Q: What does r2SCAN+rVV10 give for hexagonal CaAu3P2 (space group P63/mmc)?
A: The magnetic moment is 0.00 μB/atom.

Q: What does r2SCAN give for ThPb (space group Fm-3m)?
A: The magnetic moment is 0.00 μB/atom.

Task: estimate the HSE06+D3 result for K2GeTeO6 (space group P-31c).
Answer: magnetic moment 0.00 μB/atom

Q: What does r2SCAN give for Zr2N2S (space group P-3m1)?
A: The magnetic moment is 0.00 μB/atom.